GGA-PBEsol gives In2GaAlO6 (R3) ((11-20) in-plane biaxial strain of +2%) a volume of 11 Å^3/atom. r²SCAN gives TiCo2Hg (Fm-3m) (remark: doubtful: the run may have ended in a false, metastable or unconverged electronic or spin state) a volume of 14 Å^3/atom. GFN1-xTB (tight binding) predicts that ordered Si0.5Sn0.5 (P3m1) has a volume of 27 Å^3/atom. GGA-PBEsol predicts that ordered Mg0.5Cd0.5S (P3m1) (uniaxial [11-20] strain of -3%) has a volume of 23 Å^3/atom.